Calculated properties

Compound; System; Functional; Result
aqueous [Sn(OH)4(H2O)2]; distorted octahedral, singlet; ωB97M-V/SMD//B3LYP-D4 with no outer waters; "intrinsic atomic orbital charge on Sn 1.96 e; mean intrinsic atomic orbital charge per hydroxide ligand -0.58 e; mean intrinsic atomic orbital charge per water ligand 0.17 e; intrinsic atomic orbital charge on the most positive H 0.441 e"
[Sn(NH₃)₂(OH)(H₂O)]⁺(aq); distorted seesaw, singlet; ωB97M-V/SMD//B3LYP-D4 with no outer waters; "intrinsic atomic orbital charge on Sn 1.06 e; mean intrinsic atomic orbital charge per ammonia ligand 0.24 e; intrinsic atomic orbital charge on the water ligand 0.08 e; intrinsic atomic orbital charge on the hydroxide ligand -0.62 e; intrinsic atomic orbital charge on the most positive H 0.419 e"
[SnCl₂(OH)₃(H₂O)]⁻ dissolved in water; octahedral, S = 0; ωB97M-V/SMD//B3LYP-D4 with no outer waters; "intrinsic atomic orbital charge on Sn 1.72 e; mean intrinsic atomic orbital charge per Cl ligand -0.56 e; mean intrinsic atomic orbital charge per hydroxide ligand -0.58 e; intrinsic atomic orbital charge on the water ligand 0.15 e; intrinsic atomic orbital charge on the most positive H 0.434 e"